{"formula": "hydrogen-passivated Ge(111) surface with one H per outermost Ge atom", "case": "surface Ge atom (bonded to 3 Ge, and to Si of the adsorbate; 0.1 Å above the adsorbate-free surface's top heavy atom) beside the adsorbed product of the step Ge-H* + SiMe3(NMe2) → Ge-SiMe3* + HNMe2, adsorption density 0.80 nm⁻²", "xc": "r2SCAN ΔSCF on r2SCAN+rVV10 geometries", "remark": "its lab check passed, but had no case like this; a 3p hole stands in for the 3d one; the product may have lower forms", "BE(Ge 3d5/2) relative to E_vac of the surface prior to adsorption (single-line experimental calibration) [eV]": 33.67, "Ge 3d5/2 BE shift from the substrate signal [eV]": -0.10, "initial-state contribution to the Ge 3d5/2 core-level shift relative to the substrate peak [eV]": -0.18, "Ge 3d5/2 XPS shift due to final-state effects, measured from the substrate's own peak [eV]": 0.08}